formula & symmetry & case & method & remark & result & experimental value \\
\hline
LaNiBi & No. 216 & - & PET-OMat-S (machine-learned potential) & - & min. optical phonon freq. at Γ (imag. as negative) 114.8 cm⁻¹ & - \\
SeO$_{3}$ & No. 52 & - & r²SCAN+D3(BJ) & doubtful: it includes the strain energy of another functional's geometry & formation energy per atom -0.32 eV per atom & SeO3 (P-421c): formation enthalpy -166.9 kJ/mol, or -0.4325 eV/atom (298 K) \\
CoMo$_{3}$ & No. 71 & uniaxial strain ∥ [001]: +0.5% & HISS & - & mean atomic volume 14.6 Å³/atom & - \\
TiWSi$_{2}$ & No. 31 & - & PBEsol & - & B$_{0}$ 190 GPa & - \\
F1 Ga1 O4 W1 & P4/nmm & - & HSE06 & - & formation energy per atom -2.17 eV per atom & - \\
Sr$_{2}$NiCuSb$_{2}$ & No. 187 & -2.4% (0001) biaxial strain & PBEsol & - & min. optical phonon freq. at Γ (imag. as negative) 63.76 cm⁻¹ & - \\
Pd$_{2}$AgZn & No. 225 & at 16 GPa & PBEsol & - & mean atomic volume 13.6 Å³/atom & - \\
CaCu$_{2}$InS$_{4}$ & No. 121 & - & BEEF-vdW & - & mean atomic volume 20.8 Å³/atom & - \\
AlScZn$_{3}$S$_{6}$ & R3m & - & HSE06+D3(BJ) & - & calculated E$_{gap}$ 1.20 eV & - \\
NaSbS$_{3}$ & No. 36 & - & HSE06+D3(BJ) & - & mean atomic volume 22.6 Å³/atom & - \\
YZnGa$_{5}$ & No. 123 & - & PBEsol & - & elastic stiffness constant C$_{33}$ 109.6 GPa; elastic stiffness constant C$_{44}$ 33.88 GPa; Poisson's ratio (Voigt–Reuss–Hill average) 0.321; isotropic aggregate V$_{P}$ 4.089 km s⁻¹; speed of sound (shear waves, polycrystal) 2.098 km s⁻¹; Debye characteristic temperature from elastic data 264.8 K & - \\
Ga$_{4}$SnSb$_{2}$Te & No. 121 & - & PBEsol & - & mean atomic volume 29.1 Å³/atom & - \\